Computed values

Sr₄Sb₂Te(100) slab (space group I4̄2d, #122) by the study of adsorption in HSE06+D4 (starting from r2SCAN's structures) (remark: at this coverage) -> adsorption energy of H by HSE06+D4 0.68 eV
Ca₄₈Ge₇BO₆₄ (space group Fm3̄m, #225) by r2SCAN -> volume 13.8 Å³/atom
K3SbSe3 (space group P213) by G0W0@r2SCAN -> calculated band gap by G0W0 3.95 eV
Ba7CaW8O32 (space group I-4) by r2SCAN, harmonic -> lowest optical phonon at Γ (negative if imaginary) by r2SCAN 38 cm⁻¹, highest phonon at Γ without the LO shift by r2SCAN 943 cm⁻¹, lowest phonon among the waves that double the cell (negative if imaginary) by r2SCAN 23 cm⁻¹, most imaginary phonon (negative, or 0 if there is none) by r2SCAN 0 cm⁻¹, top of the phonon spectrum by r2SCAN 943 cm⁻¹, mean phonon frequency by r2SCAN 343 cm⁻¹
Ca₂Al₃Si(112̄3) slab (space group R3̄m, #166) by r2SCAN -> surface energy 0.99 J/m2
CuMg₂V₂O₈(101) slab (space group P2₁/c, #14) by r2SCAN+U -> surface energy 0.88 J/m2
Cr₃Ir₇(100) slab (space group C2/m, #12) by r2SCAN -> surface energy 2.79 J/m2
CeRuRh(001) slab (space group Imma, #74) by r2SCAN -> work function 3.39 eV
CdTi(BO₃)₂ (space group R3̄, #148) by HSE06 -> calculated least direct gap 4.66 eV, calculated band gap with spin-orbit coupling 4.51 eV, density 4.57 g/cm³, energy above competing phases 19 meV/atom
ordered AlSb₀.₅P₀.₅ (space group I4̄2d, #122) by r2SCAN -> bulk modulus 71 GPa
HfTaN(111) slab (space group P4/nmm, #129) by r2SCAN -> work function 3.07 eV
Ti₂V₂C₃ (space group R3̄m, #166) by r2SCAN -> density 5.29 g/cm³, energy above competing phases 16 meV/atom, cohesive energy 6.73 eV/atom, states at Fermi level 0.27 per eV per atom
Sr₂MgP₂ (space group Cmc2₁, #36) by HSE06 -> calculated least direct gap 2.21 eV, calculated band gap with spin-orbit coupling 1.97 eV
ordered Sc₀.₁₂₅In₀.₈₇₅N (space group Cm, #8) by r2SCAN -> energy of formation -0.32 eV/atom
PdCrTe₄ (space group P2/m, #10) by r2SCAN+rVV10 -> density 7.27 g/cm³, energy above competing phases 14 meV/atom, cohesive energy 3.39 eV/atom, states at Fermi level 0.33 per eV per atom
WMn₂B₄(015) slab (space group Immm, #71) by r2SCAN -> surface energy 2.13 J/m2
PaGeAs (space group I4/mmm) by r2SCAN -> volume 21.7 Å³/atom
BaAuSb(101̄3) slab (space group P6₃/mmc, #194) by r2SCAN -> surface energy 0.66 J/m2
NaZnPO4 (space group P21/c) by r2SCAN+rVV10 -> density 3.25 g/cm³, energy above competing phases 8 meV/atom, cohesive energy 4.83 eV/atom
Ra₂NdTaO₆ (space group Fm3̄m, #225) by r2SCAN -> density 8.81 g/cm³, energy above competing phases -59 meV/atom
brookite TiO₂ by r2SCAN -> shear modulus 90 GPa, Young's modulus 236 GPa; vs experimental value: TiO2 (phase not stated): Young's modulus 293 GPa; TiO2 (rutile, P42/mnm): shear modulus 112.4 GPa (ultrasonic)
Ba2Ta2O7 (space group Cmcm) by HSE06 -> net moment 0.00 μB/atom
Ag₃InF₆ (space group P2₁/c, #14) by r2SCAN -> bulk modulus 53 GPa
Cu₁₆CoIn₇O₃₂ (space group P1, #1) by r2SCAN+U -> bulk modulus 168 GPa